Formula, Space group, Method, Shortest center-to-vertex distance in the Rb coordination polyhedron [angstrom], First-shell Rb bond distance (max.) [angstrom]
Rb2N2F, C2/m, r2SCAN, 2.815, 3.177
Rb3KCa2Pb2, Pm, r2SCAN, 3.937, 4.783
RbSc5Te4Se4, Cm, r2SCAN, 3.732, 4.177